Computed values

According to r2SCAN+U, CuH<sub>2</sub>O<sub>12</sub>Se<sub>4</sub>Sr<sub>2</sub> in P-1, No. 2 has a volume of 14.3 Å3/atom.
According to r2SCAN+U, CrO<sub>6</sub>TbTe in P-31c, No. 163 has an EFG tensor eigenvalue V<sub>zz</sub> for Cr of 0.90 ×10²¹ V/m², an EFG asymmetry parameter η at the Cr site of 0.02, an abs(C<sub>Q</sub>) for Cr of 3.26 MHz, a highest Cr NQR frequency of 1.63 MHz, an EFG tensor eigenvalue V<sub>zz</sub> for Te of 3.05 ×10²¹ V/m² and an EFG asymmetry parameter η at the Te site of 0.04.